First-principles data

## cubic RuAl (ruthenium aluminide) (#221), random substitution of aluminum by niobium, 6.1 defects per 100 lattice sites, i.e. 12% of the Al sublattice, static lattice, directionally averaged
LDA + Kubo-Greenwood on PBEsol geometries results
residual (zero-temperature) resistivity: 28.1 μΩ-cm
ρ$_{res}$/c (c = defect concentration): 4.6 μΩ cm per % of sites

## tetragonal CuAl$_{2}$ (copper dialuminide) (#140), random substitution of aluminum by gallium, 6.2 defects per 100 lattice sites, i.e. 9% of the Al sublattice, static lattice, directionally averaged
r²SCAN + Kubo-Greenwood on PBEsol geometries results
remark: the extrapolation to zero broadening is over 20% unsure; may be somewhat high, as the method gives the perfect crystal a resistivity too
residual (zero-temperature) resistivity: 2.6 μΩ-cm
ρ$_{res}$/c (c = defect concentration): 0.42 μΩ cm per % of sites

## cubic Al$_{3}$Sc (scandium trialuminide) (#221), random substitution of aluminum by silver, 5.8 defects per 100 lattice sites, i.e. 8% of the Al sublattice, static lattice, directionally averaged
r²SCAN + Kubo-Greenwood on PBEsol geometries results
residual (zero-temperature) resistivity: 34.1 μΩ-cm
ρ$_{res}$/c (c = defect concentration): 5.9 μΩ cm per % of sites

## amorphous solid Ru$_{60}$Al$_{15}$O$_{25}$, generated by the melt-quench method, ionic motion neglected
PBEsol + Kubo-Greenwood results
remark: the same calculation in r2SCAN missed its lab check on glasses; its elements have begun to separate, so it may depend on the cell's size; a learned potential made the glass
residual electrical resistivity ρ$_{res}$: 189 μΩ-cm

## cubic IrAl (#221), random substitution of aluminum by titanium, 11.8 defects per 100 lattice sites, i.e. 24% of the Al sublattice, static lattice, directionally averaged
LDA + Kubo-Greenwood on PBEsol geometries results
remark: spin-orbit coupling, which is left out, would probably raise it; a cell changed shape, which a film might not allow
residual (zero-temperature) resistivity: 64.3 μΩ-cm
ρ$_{res}$/c (c = defect concentration): 5.5 μΩ cm per % of sites

## Ta2N (P-3m1), randomly placed F atoms on N sites, 3.0 per 100 lattice sites, or 9% of the N sites, atoms at rest, averaged over directions
LDA + Kubo-Greenwood on PBEsol geometries results
remark: many defects may have changed form on relaxing
residual (zero-temperature) resistivity: 64.5 μΩ-cm
ρ$_{res}$/c (c = defect concentration): 21 μΩ cm per % of sites

## hexagonal Ru (ruthenium metal) (#194), random substitution of ruthenium by rhenium, c = 6.2/100 per lattice site, no phonons, direction-averaged
r²SCAN + Kubo-Greenwood on PBEsol geometries results
residual (zero-temperature) resistivity: 3.7 μΩ-cm
ρ$_{res}$/c (c = defect concentration): 0.59 μΩ cm per % of sites

## cubic NiAl (nickel monoaluminide) (#221), random substitution of aluminum by antimony, 2.8 defects per 100 lattice sites, i.e. 6% of the Al sublattice, static lattice, directionally averaged
PBEsol + Kubo-Greenwood results
residual (zero-temperature) resistivity: 5.3 μΩ-cm
ρ$_{res}$/c (c = defect concentration): 1.9 μΩ cm per % of sites